First-principles data

When the transition state of the gas-phase ligand exchange Rh(hfac)(CO)2 + AlCl3 → RhCl(CO)2 + Al(hfac)Cl2 (singlet path, step 1 of 2; hfac: hexafluoroacetylacetonate) is calculated with ωB97X-D3(BJ), the imaginary-mode wavenumber (magnitude) is 57 cm^-1 and the Hirshfeld fragment charge (first reactant) is 0.27 e.
When a surface Hf atom (bonded to 5 O, and to O of the adsorbate; 1.7 Å below the adsorbate-free surface's top heavy atom) beside reacted acetic acid (split into C2H3O2 (on Hf) and H (on O)) on bare a-HfO$_{2}$ (adsorbed at an areal density of 0.84/nm²) is calculated with HSE06 ΔSCF on r²SCAN+rVV10 geometries (remark: its lab check passed, but had no case like this; one small patch, and a learned potential made the glass; its calibration, in a metal, may not carry over; other products may be lower; less sure for a transition metal in a compound), the Hf 4f7/2 BE (vs. E$_{vac}$ of the adsorbate-free surface, one-point calibration to experiment) is 22.04 eV.
When Pt$_{\mathrm{i}}$ migration in cubic diamond (C) (path: the lowest for long-range travel, charge 0) is calculated with HSE (remark: a rival form or path lies close; the same calculation in r2SCAN missed its lab check), the pressure derivative of the migration barrier, dE_m/dP is 1.1 Å³, the biaxial strain sensitivity of the activation energy for migration, (001) plane, tension positive, signed minimum over orientations is -238 meV/%, the biaxial strain sensitivity of the activation energy for migration, (001) plane, tension positive, signed maximum over orientations is 137 meV/%, the (∂E$_{m}$/∂ε)_min over orientations, uniaxial stress along [110], tension positive is -276 meV/% and the max. dE_m/dε over orientations (uniaxial stress ∥ [110], tensile ε > 0) is 193 meV/%.
When SiH2I2 adsorbed on Si-terminated CoSi2(111) precovered with 0.7 iPr-dad per nm² (1.49 nm² cell, iPr-dad: 1,4-diisopropyl-1,4-diazabutadiene) is calculated with rev-vdW-DF2, the q$_{Bader}$(ads) is -0.01 e, the adsorption-induced work function shift Δφ is 0.03 eV and the upper end of the adsorbate's harmonic vibrational spectrum is 2175 cm^-1.
When a shorted capacitor of wurtzite Ga0.67Sc0.33N (0001) between W(110) electrodes (8 cation planes thick, ordered alloy with zigzag chains of the rarer cation, bcc W strained to fit the film, single domain) is calculated with LDA on r²SCAN+rVV10 geometries (remark: not checked against measurements; an interface reacted), the electric field across the film thickness (negative when opposing the polarisation) is 3.4 MV/cm.
We ran DD-PBE0 on HSE06 geometries on Sc on Al's site next to a vacancy of Al in wurtzite AlN [P63mc] (charge 0, spin 3/2, about Cs symmetry) and found that its integrated spin density summed over all Al sites is 0.02 electrons, its integrated spin density summed over all N sites is 2.99 electrons and its integrated spin density summed over all Sc sites is -0.01 electrons.
When an O atom (neighbours Ga at 1.83 Å (which has 4 O), Zn at 1.95 Å (4 O), Zn at 1.96 Å (4 O), Zn at 2.38 Å (4 O); 2.55 Å from the defect) at interstitial H (charge -1; as H on metal; nearest metals Zn at 1.7 Å, Zn at 1.8 Å, Zn at 1.9 Å, Zn at 2.6 Å and Zn at 3.3 Å) in amorphous gallium-zinc oxide (1:2 Ga:Zn) is calculated with HSE06 ΔSCF on r²SCAN geometries (remark: not checked against measurements; a learned potential made the glass; usually not the lowest form at this charge; without the cell's charged background, about 0.2 eV higher per unit of positive charge), the O 1s core-level shift (CLS) from the mean O binding energy in the pristine film is 0.25 eV.
When the aqueous cleavage of the Si-Si bond of Si(OH)F-Si on an edge of a ten-atom cage cut from silicon and capped with H, as on a (100) face (a cluster model of silicon) by water (helped by H3PO4) (3 further explicit waters, etchant at 1 mol/L, associative path) is calculated with r²SCAN-D4/SMD//B3LYP-D4 (remark: this method missed its lab check), the free energy of activation ΔG$_{act}$ (25 °C, max. rise from reactants or any prior minimum) is 80.5 kJ mol⁻¹ and the common logarithm of the transition-state theory (TST) rate per bond per second in 1 molar etchant at 25 °C is -1.3.
We ran r²SCAN+rVV10 on the reaction Ti-O + NH3 → Ti-NH2 + H-O of one molecule with one Ti-O bond in SrTiO$_{3}$ glass (at one 1.92 Å bond picked as typical, with the attacked Ti bonded to 5 O, and the leaving O to 3 Ti and 2 Sr at angles of 84°, 92°, 102° and 114° to the bond, in the product) (remark: a learned potential made the glass; other bonds change too; the attacked bond doesn't fully break) and found that its Ti···O separation of the attacked centre and the leaving atom is 2.04 Å, its internuclear distance r between the attacked titanium and the nitrogen of the attacking molecule is 2.11 Å, its distance of the transferred hydrogen atom from the molecule's nitrogen atom is 2.96 Å and its distance of the transferred hydrogen atom from the leaving oxygen atom is 1.05 Å.
We ran harmonic transition-state theory on r²SCAN+rVV10//rev-vdW-DF2 on Si$_{2}$H$_{6}$* → 2 SiH$_{3}$* on Cl-precovered Rh(211) (5.6 Cl/nm²) (supercell area of 1.07 nm²) (remark: the same calculation in rev-vdW-DF2 missed its lab check on clean surfaces' barriers; an adsorbed state may be short-lived; the path may rise further; only an estimate, as no saddle converged; the slab's lower magnetic state isn't used) and found that its log10 of the backward rate constant in site⁻¹ s⁻¹ at 300 °C and unit coverages is -29.9.
When the ligand transfer F* + Al(CH3)3 → CH3* + AlF(CH3)2, which hands CH3 to a top Hf atom (originally bonded to 6 F) on glassy HfOF$_{2}$ (1.39 nm² supercell) is calculated with RPBE//r²SCAN+rVV10 (remark: r2SCAN+rVV10 missed its lab check on barriers; a higher saddle may lie on the way; one site of one small amorphous model; the barrier may be largely the molecule's release from another site), the reaction barrier with respect to the adsorbed reactant is 0.33 eV, the apparent activation barrier relative to the separated reactants is 0.36 eV and the reverse barrier from the adsorbed products is 1.00 eV.
When F on O's site next to Ti on Hf's site in HfZrO4 [Pc] (polar orthorhombic phase, Hf and Zr in alternate (001) planes, charge -1, spin 1, on the O site with 2 Hf and 1 Zr at a mean 2.11 Å, about C1 symmetry, nucleus: Zr with 7 O at 2.05 to 2.26 Å, 3.89 Å from the atom with the most spin) is calculated with HSE (remark: hardly checked against measurements for such a metal; the isotropic part is numerically unsure by about 3 MHz; the isotropic part lacks core polarization), the ⁹¹Zr Fermi contact term A$_{iso}$ is -0.95 MHz.